| formula | case | functional | remark | result |
|---|---|---|---|---|
| AlN(0001) surface with 3/4 of the topmost Al atoms terminated by OH and the remaining 1/4 by H2O | surface O atom (bonded to 2 H and Al; donating an H bond to Cl, donating an H bond to O; level with the adsorbate-free surface's top heavy atom) beside intact adsorbed BCl3, coverage 1.00 per nm² | HSE06 ΔSCF on r2SCAN+rVV10 geometries | its lab check passed, but had no case like this; the slab has an unscreened polarization field; the surface is metastable, as it has a lower form; the slab's own field lowers the top's lines by roughly 0.55 eV against the substrate's; a bond of the surface opens | core-level O 1s binding energy (from the vacuum level of the adsorbate-free surface, calibrated to one measured line) 538.14 eV |
| hydroxylated α-cristobalite SiO2(101) (single silanols, 4.9 OH/nm²) | surface O atom (bonded to Si; accepting an H bond from F; 0.1 Å above the adsorbate-free surface's top heavy atom) beside reacted atomic F (turned into HF (with H from the slab, with no bond to the surface)), coverage 0.61 per nm² | r2SCAN ΔSCF on r2SCAN+rVV10 geometries | its lab check passed, but had no case like this; other products may be lower; less sure, as electrons probably drifted into a level that the hole pulls down; about the mean of a spin-split line | core-level O 1s binding energy (from the vacuum level of the adsorbate-free surface, calibrated to one measured line) 539.00 eV; core-level O 1s binding-energy shift (relative to the substrate's own line) 1.03 eV; final-state (screening) part of the O 1s shift (relative to the substrate's own line) -0.87 eV |
| hydroxylated m-ZrO2(-111) at a bridging OH coverage of 4.5 nm⁻² | surface O atom (bonded to 3 Zr, and to Si of the adsorbate; 0.9 Å below the adsorbate-free surface's top heavy atom) beside intact adsorbed SiF4, coverage 0.75 per nm² | PBEsol ΔSCF on r2SCAN+rVV10 geometries | its lab check passed, but had no case like this; a bond of the surface opens | core-level O 1s binding energy (from the vacuum level of the adsorbate-free surface, calibrated to one measured line) 535.35 eV; core-level O 1s binding-energy shift (relative to the substrate's own line) 0.52 eV |
| bare β-Si3N4(0001) | O atom (in C3H7O; bonded to C, and to Si of the surface) of reacted iPrOH (split into C3H7O (on Si) and H (on N)), coverage 0.67 per nm² | HSE06 ΔSCF on r2SCAN+rVV10 geometries | its lab check passed, but had no case like this; the surface is metastable, as it has a lower form; other products may be lower | core-level O 1s binding energy (from the vacuum level of the adsorbate-free surface, calibrated to one measured line) 536.91 eV |
| hydroxylated monoclinic HfO2(-111), with 2.3 terminal OH and 2.3 bridging OH per nm² | surface O atom (bonded to 2 Hf, and to C of the adsorbate; 0.7 Å below the adsorbate-free surface's top heavy atom) beside intact adsorbed Co(CO)3(NO), coverage 0.76 per nm² | HSE06 ΔSCF on r2SCAN+rVV10 geometries | its lab check passed, but had no case like this; a bond of the surface opens | core-level O 1s binding energy (from the vacuum level of the adsorbate-free surface, calibrated to one measured line) 536.80 eV; core-level O 1s binding-energy shift (relative to the substrate's own line) 1.60 eV |
| fluorinated bixbyite-type Y2O3(111) with 3.1 F atoms/nm² in bridge sites | O atom (in C5H7O2; bonded to C, and to Y of the surface) of reacted acetylacetone (enol) (split into C5H7O2 (on Y) and H (on O)), coverage 0.52 per nm² | r2SCAN ΔSCF on r2SCAN+rVV10 geometries | its lab check passed, but had no case like this; other products may be lower | core-level O 1s binding energy (from the vacuum level of the adsorbate-free surface, calibrated to one measured line) 536.26 eV; core-level O 1s binding-energy shift (relative to the substrate's own line) 2.28 eV; initial-state part of the O 1s shift (relative to the substrate's own line) 1.47 eV; final-state (screening) part of the O 1s shift (relative to the substrate's own line) 0.81 eV |
| hydroxylated wurtzite ZnO(0001) surface with 5.6 OH per nm² in bridge sites | surface O atom (bonded to H and Zn; accepting an H bond from O; 0.6 Å above the adsorbate-free surface's top heavy atom) beside the adsorbed product of the step OH* + H2O2 → OOH* + H2O, coverage 0.92 per nm² | PBEsol ΔSCF on r2SCAN+rVV10 geometries | the slab has an unscreened polarization field; the slab's own field lowers the top's lines by roughly 0.2 eV against the substrate's; the product may have lower forms | core-level O 1s binding energy (from the vacuum level of the adsorbate-free surface, calibrated to one measured line) 534.32 eV; core-level O 1s binding-energy shift (relative to the substrate's own line) 0.80 eV |
| monoclinic-phase HfO2(001) capacitor with Ti3AlC(001) electrodes | O atom (bonded to 3 Hf at 2.01 to 2.12 Å; 2.9 Å from the defect's centre; 3.4 Å into the monoclinic HfO2(001) from the electrode's outer plane) at N on O's site (1.7 Å into the monoclinic HfO2(001) from the electrode's outer plane) in a stack | LAK ΔSCF on r2SCAN geometries | atoms' shifts narrowly missed their lab check; one small model of the interface; atoms move off their sites; the stack's own moments are left out; the oxide's binding energies are probably too high | core-level O 1s binding energy (from the Fermi level, calibrated to one measured line) 531.12 eV |
| W(110), with half a layer of O in threefold hollows (2×1) | surface O atom (bonded to 3 W, and to Al of the adsorbate; 0.2 Å above the adsorbate-free surface's top heavy atom; one of 2 alike) beside the adsorbed product of the step AlMe3 → AlMe2* + Me*, coverage 0.88 per nm² | PBEsol ΔSCF on r2SCAN+rVV10 geometries | its lab check passed, but had no case like this; the product may have lower forms | core-level O 1s binding energy (from the Fermi level, calibrated to one measured line) 531.29 eV |
| a-Al2O3 (7.2 OH/nm²) | surface O atom (bonded to H and Al, and to Hf of the adsorbate; level with the adsorbate-free surface's top heavy atom) beside intact adsorbed Hf(OtBu)4, coverage 0.45 per nm² | PBEsol ΔSCF on r2SCAN+rVV10 geometries | its lab check passed, but had no case like this; one small patch, and a learned potential made the glass; the surface is metastable, as it has a lower form; partly dissociated, with a bond stretched by over 18%; a bond of the surface opens | core-level O 1s binding energy (from the vacuum level of the adsorbate-free surface, calibrated to one measured line) 537.08 eV; core-level O 1s binding-energy shift (relative to the substrate's own line) 1.04 eV |
| a-Ta2O5 (4.7 OH/nm²) | surface O atom (bonded to 2 Ta, and to Ta of the adsorbate; 2.0 Å below the adsorbate-free surface's top heavy atom) beside the adsorbed product of the step O-H* + O-TaCl4* → (O)2TaCl3* + HCl (earlier: TaCl5 binds at O-H and loses Cl as HCl), coverage 0.79 per nm² | r2SCAN ΔSCF on r2SCAN+rVV10 geometries | its lab check passed, but had no case like this; one small patch, and a learned potential made the glass; the surface is metastable, as it has a lower form; the product may have lower forms | core-level O 1s binding energy (from the vacuum level of the adsorbate-free surface, calibrated to one measured line) 534.77 eV; core-level O 1s binding-energy shift (relative to the substrate's own line) -0.46 eV; initial-state part of the O 1s shift (relative to the substrate's own line) -0.48 eV; final-state (screening) part of the O 1s shift (relative to the substrate's own line) 0.02 eV |
| hexagonal La2O3 with a bare (0001) surface | surface O atom (bonded to 3 La, and to C of the adsorbate; 0.4 Å above the adsorbate-free surface's top heavy atom) beside intact adsorbed acetylacetone (enol), coverage 0.83 per nm² | PBEsol ΔSCF on r2SCAN+rVV10 geometries | its lab check passed, but had no case like this; at best metastable, as a reacted form is lower; a little less sure, as it converged slowly | core-level O 1s binding energy (from the vacuum level of the adsorbate-free surface, calibrated to one measured line) 535.33 eV |
| pristine MgO(100) | surface O atom (bonded to Mg, and to C of the adsorbate; 2.0 Å above the adsorbate-free surface's top heavy atom) beside intact adsorbed Mo(CO)6, coverage 0.71 per nm² | PBEsol ΔSCF on r2SCAN+rVV10 geometries | its lab check passed, but had no case like this; a bond of the surface opens | core-level O 1s binding energy (from the vacuum level of the adsorbate-free surface, calibrated to one measured line) 535.92 eV; core-level O 1s binding-energy shift (relative to the substrate's own line) 1.88 eV |
| bare Ti(0001) | O atom (in OH; bonded to H, and to 3 Ti of the surface) of reacted acetic acid (split into C2H3O (on Ti) and OH (on Ti)), coverage 0.84 per nm² | RPBE ΔSCF on r2SCAN+rVV10 geometries | its lab check passed, but had no case like this; other products may be lower | core-level O 1s binding energy (from the Fermi level, calibrated to one measured line) 532.71 eV |
| a-InGaZnO4 (6.9 OH/nm²) | surface O atom (bonded to Ga, and to Ti of the adsorbate; 0.3 Å below the adsorbate-free surface's top heavy atom; one of 2 alike) beside the adsorbed product of the step O-H* + O-Ti(OiPr)3* → (O)2Ti(OiPr)2* + iPrOH (earlier: Ti(OiPr)4 binds at O-H and loses OiPr as iPrOH), coverage 0.86 per nm² | PBEsol ΔSCF on r2SCAN+rVV10 geometries | its lab check passed, but had no case like this; one small patch, and a learned potential made the glass; the surface is metastable, as it has a lower form; the product may have lower forms | core-level O 1s binding energy (from the vacuum level of the adsorbate-free surface, calibrated to one measured line) 535.11 eV; core-level O 1s binding-energy shift (relative to the substrate's own line) 0.47 eV |
| clean (110) surface of molybdenum | O atom (in C11H10Co2O5; bonded to C) of the adsorbed product of the step CCTBA → CO* + C11H10Co2O5* (CCTBA dissociates at its Co-C bond), coverage 0.89 per nm² | RPBE ΔSCF on r2SCAN+rVV10 geometries | its lab check passed, but had no case like this; the product may have lower forms; a charge-transfer final state, so the main line may lie higher | core-level O 1s binding energy (from the Fermi level, calibrated to one measured line) 532.65 eV |